Calculated properties

According to harmonic transition-state theory on r²SCAN+rVV10//rev-vdW-DF2, the reaction Ru(Me-amd)2* → Ru(CH3NC(CH2)NCH3)(Me-amd)* + H* on Ru(10-11) (Me-amd: N,N'-dimethylacetamidinate) (remark: the same calculation in rev-vdW-DF2 missed its lab check on barriers) has a log10 of the forward rate constant in s⁻¹ (200 °C) of 11.9, a log10 of the forward rate constant in s⁻¹ (300 °C) of 12.1, a log10 of the forward rate constant in s⁻¹ (400 °C) of 12.2 and a log10 of the backward rate constant in s⁻¹ (300 °C, per site at unit coverages) of 6.2.

According to harmonic transition-state theory on rev-vdW-DF2, the surface reaction CNH2_ads → NH2_ads + C_ads at the Al-terminated (110) surface of Al3Ti (remark: this method missed its lab check on barriers) has a log10 of the forward rate constant in s⁻¹ (200 °C) of 4.2, a log10 of the forward rate constant in s⁻¹ (300 °C) of 5.8 and a log10 of the forward rate constant in s⁻¹ (400 °C) of 6.9.